Computed values

Crystal  Space group  Functional  Volume [Å³ per atom]
FeCoMn2  P4/mmm  TPSS  11